Computed values

compound & case & method & remark & XPS chemical shift ΔE$_b$ of the In 3d level relative to its mean in the defect-free film [eV] \\
\hline
amorphous InGaZnO4 (cooled at 3 K/ps) & In atom (with a share of the trapped electrons; neighbours O at 2.07, 2.15, 2.25 and 2.35 Å; nearest metal In at 2.80 Å; 2.66 Å from the defect) at interstitial H (charge -1; as a hydroxyl; nearest metals Ga at 2.4 Å, Ga at 2.5 Å, Zn at 2.5 Å, Ga at 2.6 Å and In at 2.7 Å) & HSE06 ΔSCF on r2SCAN geometries & not checked against measurements; a learned potential made the glass; metals trap two of the electrons, and in HSE06 such forms are almost never as stable as charge +1; includes a lasting rearrangement of the glass; without the cell's charged background, about 0.2 eV higher per unit of positive charge & -0.37 \\